rutile TiO2 with 1 Sc for Ti and 1 V for Ti in 8 formula units, lowest arrangement found, stress-free, space group P1, the ideal rutile cell's axes a ≤ b
functional: r2SCAN+rVV10
remark: this method missed its lab check; the cell is polar, so this may be a frozen ferroelectric's response; undoped rutile TiO2 comes out much too soft
soft-mode wavenumber along a: 100 cm⁻¹
soft-mode frequency along the b axis: 116 cm⁻¹
polar soft-mode frequency ωSM along c: 132 cm⁻¹
relative weight of the soft mode in the phonon part of the permittivity (E ∥ a): 0.18
ratio of the soft-mode dielectric strength to the ionic permittivity along b: 0.12
soft-mode share of the c-axis lattice permittivity: 0.12

perovskite SrTiO3:Ba (4 Ba_Sr per 8 f.u.), one quasi-random cell, (001) film clamped to the lattice of SrRuO3, space group P42mc, pseudocubic axes a ≤ b
functional: r2SCAN+rVV10
remark: this method missed its lab check; for one orientation of the dopants; the cell is polar, so this may be a frozen ferroelectric's response; r2SCAN+rVV10 missed a lab check of how strain shifts anatase's soft mode; omits the quantum motion that keeps real SrTiO3 non-polar
soft-mode wavenumber along a: 77 cm⁻¹
soft-mode frequency along the b axis: 77 cm⁻¹
polar soft-mode frequency ωSM along c: 165 cm⁻¹
relative weight of the soft mode in the phonon part of the permittivity (E ∥ a): 0.95
ratio of the soft-mode dielectric strength to the ionic permittivity along b: 0.95
soft-mode share of the c-axis lattice permittivity: 0.25

rutile TiO2 with 1 B for Ti and 1 F for O in 8 formula units, lowest arrangement found, stress-free, space group P1, the ideal rutile cell's axes a ≤ b
functional: LDA
remark: the same calculation in r2SCAN+rVV10 missed its lab check; the cell is polar, so this may be a frozen ferroelectric's response; undoped rutile TiO2 comes out much too soft
soft-mode wavenumber along a: 88 cm⁻¹
soft-mode frequency along the b axis: 135 cm⁻¹
polar soft-mode frequency ωSM along c: 150 cm⁻¹
relative weight of the soft mode in the phonon part of the permittivity (E ∥ a): 0.15
ratio of the soft-mode dielectric strength to the ionic permittivity along b: 0.22
soft-mode share of the c-axis lattice permittivity: 0.21

perovskite SrTiO3:Zr (1 Zr_Ti per 4 f.u.), (111) layer, -2% equibiaxial strain, P1 space group, pc axes a ≤ b ≤ c
functional: r2SCAN+rVV10
remark: this method missed its lab check; for one orientation of the dopants; the cell is polar, so this may be a frozen ferroelectric's response; r2SCAN+rVV10 missed a lab check of how strain shifts anatase's soft mode; omits the quantum motion that keeps real SrTiO3 non-polar
soft-mode wavenumber along a: 64 cm⁻¹
soft-mode frequency along the b axis: 64 cm⁻¹
polar soft-mode frequency ωSM along c: 217 cm⁻¹
relative weight of the soft mode in the phonon part of the permittivity (E ∥ a): 0.47
ratio of the soft-mode dielectric strength to the ionic permittivity along b: 0.67
soft-mode share of the c-axis lattice permittivity: 0.37

Ti-site co-substituted SrTiO3 perovskite (1 Al + 1 Ta, 4-f.u. cell), lowest-energy configuration found, zero stress, space group P4/m, pseudocubic axes with a ≤ b ≤ c
functional: PBEsol
remark: the same calculation in r2SCAN+rVV10 missed its lab check; omits the quantum motion that keeps real SrTiO3 non-polar
soft-mode wavenumber along a: 98 cm⁻¹
soft-mode frequency along the b axis: 98 cm⁻¹
polar soft-mode frequency ωSM along c: 67 cm⁻¹
relative weight of the soft mode in the phonon part of the permittivity (E ∥ a): 0.13
ratio of the soft-mode dielectric strength to the ionic permittivity along b: 0.13
soft-mode share of the c-axis lattice permittivity: 0.92

rutile TiO2 with 1 Al for Ti and 1 interstitial H in 16 formula units, lowest arrangement found, stress-free, space group P1, the ideal rutile cell's axes a ≤ b
functional: PBEsol
remark: the same calculation in r2SCAN+rVV10 missed its lab check; the rutile cell can't hold a distortion that may lower it; the cell is polar, so this may be a frozen ferroelectric's response; undoped rutile TiO2 comes out much too soft
soft-mode wavenumber along a: 62 cm⁻¹
soft-mode frequency along the b axis: 62 cm⁻¹
polar soft-mode frequency ωSM along c: 53 cm⁻¹
relative weight of the soft mode in the phonon part of the permittivity (E ∥ a): 0.19
ratio of the soft-mode dielectric strength to the ionic permittivity along b: 0.43
soft-mode share of the c-axis lattice permittivity: 0.57

Sr2TiO4:K,Ta (RP structure, 1 K_Sr and 1 Ta_Ti per 4 f.u.), lowest arrangement found, stress-free, space group Pmm2, the ideal Ruddlesden-Popper cell's axes a ≤ b
functional: LDA
remark: the same calculation in r2SCAN+rVV10 missed its lab check
soft-mode wavenumber along a: 80 cm⁻¹
soft-mode frequency along the b axis: 80 cm⁻¹
polar soft-mode frequency ωSM along c: 236 cm⁻¹
relative weight of the soft mode in the phonon part of the permittivity (E ∥ a): 0.18
ratio of the soft-mode dielectric strength to the ionic permittivity along b: 0.18
soft-mode share of the c-axis lattice permittivity: 0.12

perovskite SrTiO3:Ba (4 Ba_Sr per 8 f.u.), one quasi-random cell, (001) film at +3% biaxial strain, space group Ama2, pseudocubic axes a ≤ b
functional: r2SCAN+rVV10
remark: this method missed its lab check; for one orientation of the dopants; the cell is polar, so this may be a frozen ferroelectric's response; r2SCAN+rVV10 missed a lab check of how strain shifts anatase's soft mode; omits the quantum motion that keeps real SrTiO3 non-polar
soft-mode wavenumber along a: 142 cm⁻¹
soft-mode frequency along the b axis: 142 cm⁻¹
polar soft-mode frequency ωSM along c: 152 cm⁻¹
relative weight of the soft mode in the phonon part of the permittivity (E ∥ a): 0.19
ratio of the soft-mode dielectric strength to the ionic permittivity along b: 0.19
soft-mode share of the c-axis lattice permittivity: 0.20